DFT results

Compound	Symmetry	Case	Functional	Remark	Result
orthorhombic H2MnFeO4	#26	-	DFT (r2SCAN)	-	longest O–X distance (X = first-shell neighbor) 1.994 Å
orthorhombic potassium niobate	-	under uniaxial strain of +2% in the [100] direction	DFT-PBE	-	longest O–X distance (X = first-shell neighbor) 2.041 Å; mean transverse normal strain -0.756 %
monoclinic CaPbHfTiO6	#6	under an applied pressure of 12 GPa	DFT (r2SCAN)	doubtful: the cells may differ in a second way, such as a distortion that only some of them made, so their differences needn't come from the stated change	longest O–X distance (X = first-shell neighbor) 2.167 Å; ΔV/V -7.949 %
orthorhombic cupric oxide	#64	+1.2% equibiaxial strain in (001)	r2SCAN+rVV10	-	longest O–X distance (X = first-shell neighbor) 1.986 Å